Simulation summary

compound  symmetry  case  functional  result
HfMoMn  Imma, #74  -  r²SCAN  volume 16.5 Å³ per atom
Zr6NiBi2  P-62m, #189  temperature: 300  r²SCAN  share of the heat-carrying phonons' scattering that is by four-phonon collisions at 300 K by the Boltzmann equation in r2SCAN 3.0 %; free path beyond which half of the heat is carried at 300 K by the Boltzmann equation in r2SCAN 57.0 nm